Calculated properties

compound	case	method	remark	infrared intensity (per cell, field normal to the surface) [km/mol]
α-cristobalite SiO$_{2}$(101) with a single-silanol density of 4.9 nm⁻²	band of the rock of CH2 bonded to C and N (mixed with the torsion of OH bonded to Si; C-C stretch of CH2 bonded to two C; the 2nd highest in wavenumber of 4 such; one mode per cell) at the reacting site after the step O-H* + SiMe3(NC4H8) → O-SiMe2(NC4H8)* + CH4, 1.6 nm² supercell	r²SCAN+rVV10	not checked against measurements; the product may have lower forms	0.1